Simulation summary

(101) surface of α-cristobalite SiO$_{2}$ with 4.9 Q³ silanols/nm², band of the torsion of OH bonded to Hf (mixed with the motion of the slab's own bonds; one mode per cell) at the reacting site after the step O-Hf(C5H5)2Cl* + H2O → O-Hf(C5H5)2(OH)* + HCl (earlier: HfCp2Cl2 binds at O-H and loses Cl as HCl), in-plane cell area of 1.6 nm² by rev-vdW-DF2 (remark: such values missed their lab check in r2SCAN+rVV10; the product may have lower forms; less sure, as it couples to atoms that were held) => harmonic wavenumber 569 cm-1